## La₃Bi₅O₁₂ (space group #217)
DFT-r2SCAN results
cell volume per atom: 18.3 Å^3/atom

## KMnBr₃ (space group #62)
r2SCAN+U+rVV10 results
root mean square displacement (RMSD) of K along the crystallographic a axis at 298 K: 0.177 Å
rms vibrational amplitude of K in the b direction at 298 K: 0.145 Å
298 K rms displacement ⟨u_c²⟩^(1/2) of potassium atoms: 0.158 Å
root mean square displacement (RMSD) of Mn along the crystallographic a axis at 298 K: 0.140 Å
rms vibrational amplitude of Mn in the b direction at 298 K: 0.122 Å
298 K rms displacement ⟨u_c²⟩^(1/2) of manganese atoms: 0.133 Å

## Nb2FePdSn2 (space group I-42d)
DFT-r2SCAN results
remark: signs depend on the cell's orientation
piezoelectric polarisation per unit strain, e14: 1.47 C m⁻²
piezoelectric polarisation per unit strain, e36: 2.02 C m⁻²

## Ag4(SO4)Te (space group P213)
DFT-r2SCAN results
αV/3 at 300 K: 15.7 10⁻⁶/K
linear thermal expansivity α averaged over the range 300–1000 K: 16.4 10⁻⁶/K
fully quasi-harmonic thermal expansion coefficient at 300 K: 17.2 10⁻⁶/K
Gruneisen constant at 300 K: 1.02
rate of pressure rise with temperature at constant volume at 300 K: 2.0 MPa/K
volumetric expansion from zero-point vibrations relative to the static lattice: 0.56 % of volume

## LiUO₂(AsO₄)·4H₂O (space group #85)
r2SCAN and r2SCAN+rVV10 results
ε_inf: 2.64
ionic dielectric constant ε_ion: 3.67
optical refractive index: 1.63
Δn: 0.088
optical reflectivity at photon energies below Eg: 0.057
electronic polarizability: 18.7 Å³ per formula unit

## SrMg₁₂ (space group #139)
DFT-r2SCAN results
energy of the highest-frequency phonon mode: 42 meV

## FeTa2O6 (space group P42/mnm), at 300 K
r2SCAN+U results
median mean free path of heat carriers: 24 nm
thermal-conductivity-weighted median phonon group velocity: 2.9 km/s
median lifetime of heat-carrying phonons: 6.5 ps

## CrCl₂ (space group #58), temperature: 300 K
r2SCAN+U results
median mean free path of heat carriers: 6.6 nm
thermal-conductivity-weighted median phonon group velocity: 2.4 km/s
median lifetime of heat-carrying phonons: 2.5 ps

## K₂Li₁₄Zr₃O₁₄ (space group #71)
DFT-r2SCAN results
remark: without LO-TO splitting
highest optical phonon frequency at Γ: 743 cm-1

## Ba₃Si₄ (space group #136), n-type carriers
HSE06 with spin–orbit coupling results
absolute Seebeck coefficient S(T = 900 K) at doping level N = 1e+18 cm⁻³: -183 uV/K
absolute Seebeck coefficient S(T = 900 K) at doping level N = 1e+19 cm⁻³: -205 uV/K
absolute Seebeck coefficient S(T = 900 K) at doping level N = 1e+20 cm⁻³: -222 uV/K
absolute Seebeck coefficient S(T = 900 K) at doping level N = 1e+21 cm⁻³: -97 uV/K

## Pt₃Ge (space group #140)
r2SCAN with spin–orbit coupling results
remark: The undoped crystal's own electrons and holes change the coefficient by 10 μV/K or more up to 10²¹ per cm³ at 300 K, up to 10²¹ at 600 K and up to 10²¹ at 900 K, and the second set's often at heavier doping and lower temperature too. Those values hang on the overlap, and on giving electrons and holes the same relaxation time. HSE06 gives these bands no gap
S (undoped, 300 K): 39 uV/K
S (undoped, 600 K): 31 uV/K
S (undoped, 900 K): 18 uV/K

## Ca₃Si₂P₄ (space group #14), p-type carriers
HSE06 with spin–orbit coupling results
maximum PF/τ at 300 K: 3.5 ×10¹⁰ W/(m K² s)
maximum PF/τ at 600 K: 8.1 ×10¹⁰ W/(m K² s)
maximum PF/τ at 900 K: 14 ×10¹⁰ W/(m K² s)

## LiMgPO4 (space group Pnma)
DFT-r2SCAN results
remark: without LO-TO splitting
highest optical phonon frequency at Γ: 1151 cm-1

## YHf₃N₄ (space group #194)
DFT-r2SCAN results
average phonon frequency of the Y atoms: 202 cm-1
average phonon frequency of the Hf atoms: 137 cm-1
average phonon frequency of the N atoms: 482 cm-1

## CuGaTeSe (space group #24), n-type carriers
r2SCAN with spin–orbit coupling results
remark: The undoped crystal's own electrons and holes change the coefficient by 10 μV/K or more up to 10¹⁸ per cm³ at 900 K, and the second set's often at heavier doping and lower temperature too. Those values hang on the gap, and on giving electrons and holes the same relaxation time. r2SCAN usually makes a gap too narrow. HSE06 gives these bands a gap of 1.09 eV
absolute Seebeck coefficient S(T = 600 K) at doping level N = 1e+18 cm⁻³: -280 uV/K
absolute Seebeck coefficient S(T = 600 K) at doping level N = 1e+19 cm⁻³: -137 uV/K
absolute Seebeck coefficient S(T = 600 K) at doping level N = 1e+20 cm⁻³: -98 uV/K

## Bi2O2Se (space group C2/c)
HSE06 with spin–orbit coupling results
S (undoped, 900 K): -518 uV/K